Computed values

We ran r2SCAN+rVV10 on the 8-formula-unit anatase TiO₂ cell containing 2 Nd_Ti and 1 oxygen vacancy (V_O) (minimum-energy configuration among those examined, symmetry P1, at zero applied stress) (remark: not checked against measurements; the anatase cell is probably only metastable; the anatase cell is partly reconstructed) and found that its mean bond length of Ti is 1.881 Å, its shortest bond of Ti is 1.783 Å, its effective coordination number of Ti is 4.7, its largest displacement of Ti from its ideal site is 0.81 Å, its mean bond length of Nd is 2.390 Å and its shortest bond of Nd is 2.306 Å.